Calculated properties

monoclinic IrLi<sub>2</sub>I<sub>2</sub>Br<sub>4</sub> in C2/m | MACE-MPA-0 (machine-learned potential) (remark: doubtful: it includes the strain energy of another functional's geometry) | formation energy referenced to the P-31m phases of Li<sub>2</sub>IrBr<sub>6</sub> and Li<sub>2</sub>IrI<sub>6</sub> 0.301 meV per atom
monoclinic IrLi<sub>2</sub>I<sub>5</sub>Br in Cm | PBEsol+SOC (remark: doubtful: it includes the strain energy of another functional's geometry) | formation energy referenced to the P-31m phases of Li<sub>2</sub>IrBr<sub>6</sub> and Li<sub>2</sub>IrI<sub>6</sub> 1.128 meV per atom